We ran r2SCAN on orthorhombic Sr2MnSnSe5 (strontium manganese tin selenide) (Cmc21, no. 36) and found that its average spin moment ms per Mn site including the moments it induces is 4.92 Bohr magnetons.
When Cu5Zn7In (Imm2) is calculated with r2SCAN, the Re εr at 633 nm wavelength is -33 and the ε2 at 633 nm is 26.
When tetragonal La-Pt-Zn-Ga compound La2Pt3Zn4Ga (P-4m2, no. 115) is calculated with r2SCAN, the electronic density of states N(EF) with SO coupling is 0.48 per eV per atom.
We ran r2SCAN on trigonal Ca-Cr-Al compound Ca4Cr7Al51 (P-3m1, no. 164) and found that its d ln M/d ln V is 10.1 and its bulk modulus is 81.2 GPa.
We ran r2SCAN+rVV10 on BaSr3Cu4 (P3m1) and found that its reflectance (λ = 450 nm) is 43 %, its reflectance (λ = 550 nm) is 61 %, its reflectance (λ = 633 nm) is 69 % and its reflectance (λ = 650 nm) is 70 %.
We ran HSE06 on orthorhombic Yb2O5C (Cmcm, no. 63) and found that its calculated band gap is 4.63 eV.
We ran r2SCAN on monoclinic Zr-Ti-Nb compound ZrTi2Nb2 (P2/c, no. 13) and found that its ΔEf is 0.09 eV per atom.
When orthorhombic Y-Rh-Pt-Au compound YRhPtAu (Pmmm, no. 47) is calculated with r2SCAN, the calculated energy gap including spin-orbit interaction is 0.00 eV.
When tetragonal Zr-Rh-Cu compound Zr3Rh2Cu (P4/mmm, no. 123) is calculated with r2SCAN, the unscreened intraband plasma energy is 4.51 eV, the smallest principal Drude plasma energy ħω_p is 2.55 eV, the energy of the lowest plasmon mode is 11.97 eV, the localized surface plasmon resonance quality factor −ε1/ε2 at 633 nm is 0.66, the solar-weighted absorptance of an optically thick sample is 37 % and the VLT (10 nm film) is 41 %.
When orthorhombic Ti-V-Zn compound Ti3VZn4 (Pmmm, no. 47) is calculated with r2SCAN, the shear modulus G is 66.6 GPa, the E is 167 GPa, the Poisson's ratio (μ) is 0.26, the ρ is 6.31 g/cm3, the bulk modulus is 114 GPa and the universal anisotropy index A^U is 1.4.
When cubic Y-Mg-In compound Y2MgIn (Fm-3m, no. 225) is calculated with r2SCAN, the volume per atom is 26.6 Å³/atom.
When monoclinic Ca3Ga2Sb4 (calcium gallium antimonide) (C2/c, no. 15) is calculated with r2SCAN+rVV10, the E_hull is 50 meV per atom, the cohesive energy per atom is 3.42 eV per atom, the ρ is 4.71 g/cm3 and the formation energy E_f calculated with spin–orbit coupling (SOC) is -0.770 eV per atom.
When BaCa2Pt2 (I4/mmm) is calculated with r2SCAN, the DOS at EF is 0.54 per eV per atom.
We ran r2SCAN on tetragonal Sr-Au-Al compound SrAu8Al4 (I4/mmm, no. 139) and found that its absorptive part of the interband relative permittivity at 3 eV is 8.0 and its absorptive part of the interband relative permittivity at 5 eV is 5.5.
When tetragonal Nb4VNi4P4 (niobium vanadium nickel phosphide) (I4/m, no. 87) is calculated with r2SCAN, the volume per atom is 13.0 Å³/atom.
When rhombohedral Cs2CaTe2O6 (R-3m, no. 166) is calculated with r2SCAN, the 5p orbital population per Cs atom (occupied states) is 6.0, the centre of gravity of the occupied Cs 5p states with respect to the top of the valence band is -6.69 eV, the 5s orbital population per Te atom (occupied states) is 1.2, the centre of gravity of the occupied Te 5s states with respect to the top of the valence band is -7.75 eV, the 5p orbital population per Te atom (occupied states) is 2.0 and the centre of gravity of the occupied Te 5p states with respect to the top of the valence band is -3.61 eV.
When monoclinic Au-Sn compound Au2Sn3 (C2/m, no. 12) is calculated with r2SCAN, the Fermi-level DOS projected onto Au 5d orbitals (per eV per Au atom) is 0.089, the Fermi-level DOS projected onto Sn 5s orbitals (per eV per Sn atom) is 0.087 and the Fermi-level DOS projected onto Sn 5p orbitals (per eV per Sn atom) is 0.42.
We ran r2SCAN on rhombohedral Ba-In compound Ba4In3 (R-3m, no. 166) and found that its dNN(Ba–In) is 3.64 Å.
When tetragonal Zn2PuLaSb2O2 (P4mm, no. 99) is calculated with r2SCAN, the dNN(Pu–O) is 2.35 Å, the dNN(La–O) is 2.42 Å and the dNN(Zn–Sb) is 2.70 Å.
We ran r2SCAN on tetragonal iron platinum (FePt) (I41/amd, no. 141) and found that its wavelength at the reflectance minimum is 500 nm and its R_min at the reflectivity dip is 54 %.
When tetragonal RaEuFe2O5 (radium europium iron oxide) (I4/mmm, no. 139) is calculated with r2SCAN+U, the net magnetic moment μ is 0.05 μB/atom.
We ran r2SCAN on orthorhombic Sr-Ir-In compound SrIr6In6 (Immm, no. 71) and found that its unscreened intraband plasma energy is 3.72 eV, its smallest principal Drude plasma energy ħω_p is 2.32 eV, its energy of the lowest plasmon mode is 13.01 eV, its localized surface plasmon resonance quality factor −ε1/ε2 at 633 nm is 0.14, its solar-weighted absorptance of an optically thick sample is 39 % and its VLT (10 nm film) is 29 %.
As measured, TaSbO4 (stibiotantalite, Pna21) has a density of 7.583 g/cm³ (synthetic, calculated from X-ray cell). When monoclinic TaSbO4 (Pc, no. 7) is calculated with r2SCAN, the E_hull is 94 meV per atom, the cohesive energy per atom is 5.97 eV per atom, the ρ is 7.44 g/cm3 and the formation energy E_f calculated with spin–orbit coupling (SOC) is -2.319 eV per atom.
We ran r2SCAN on Ga3V8Mo4S24 (P1) and found that its magnetisation μ0M is 0.12 T.